r2SCAN+rVV10 predicts that triclinic C<sub>20</sub>H<sub>14</sub>F<sub>2</sub>O<sub>3</sub> (P-1, #2) has a conduction-band effective mass along b of 24 mₑ.
r2SCAN+U+rVV10 predicts that Fe2ScCl8 (Cm) has a c-axis electron effective mass of 6.7 mₑ.
r2SCAN+rVV10 predicts that triclinic C<sub>18</sub>H<sub>12</sub>N<sub>2</sub>O<sub>2</sub> (P-1, #2) has an electron effective mass along an axis tilted 2 degrees from [1−10] of 4.1 mₑ and an electron effective mass along an axis tilted 28 degrees from [110] of 9.6 mₑ.
r2SCAN+rVV10 gives monoclinic Rb<sub>2</sub>PbNpS<sub>4</sub> (P2/m, #10) a conduction-band effective mass along b of 4.9 mₑ.
r2SCAN+U predicts that tetragonal ZnV<sub>2</sub>O<sub>4</sub> (I4<sub>1</sub>/a, #88) has an in-plane electron effective mass m*<sub>ab</sub> of 13 mₑ and a c-axis electron effective mass of 12 mₑ.
r2SCAN gives Tb2NpN4 (Pbam) a c-axis electron effective mass of 0.87 mₑ, an electron effective mass along a of 0.90 mₑ and a conduction-band effective mass along b of 8.5 mₑ.
r2SCAN+rVV10 predicts that monoclinic C<sub>14</sub>H<sub>15</sub>N<sub>3</sub>O (P2<sub>1</sub>, #4) has an electron effective mass along a direction 7° from [100] of 0.96 mₑ, an effective mass of electrons at an angle of 7° to the normal of the ab plane of 1.3 mₑ and a conduction-band effective mass along b of 27 mₑ.
r2SCAN+rVV10 gives C10H10Br2CdN2 (Pnnm) a c-axis electron effective mass of 1.8 mₑ, an electron effective mass along a of 13 mₑ and a conduction-band effective mass along b of 21 mₑ.
r2SCAN gives monoclinic CsKSnO<sub>3</sub> (C2/c, #15) an electron effective mass m<sub>e</sub>* at 3° from c of 0.38 mₑ, a conduction-band effective mass along b of 0.45 mₑ and a m<sub>n</sub>* at 3° to the bc-plane normal of 0.53 mₑ.
r2SCAN+rVV10 gives ReF6 (Pnma) an electron effective mass along a of 11 mₑ, a conduction-band effective mass along b of 13 mₑ and a c-axis electron effective mass of 16 mₑ.
r2SCAN gives BiAlRuO6 (P42nm) an in-plane electron effective mass m*<sub>ab</sub> of 0.56 mₑ and a c-axis electron effective mass of 0.28 mₑ.
r2SCAN predicts that triclinic K<sub>4</sub>Mo<sub>3</sub>O<sub>7</sub>(O<sub>2</sub>)<sub>4</sub>·2H<sub>2</sub>O (P-1, #2) has an electron effective mass m<sub>e</sub>* at 13° from c of 23 mₑ and a m<sub>n</sub>* at 12° to the bc-plane normal of 37 mₑ.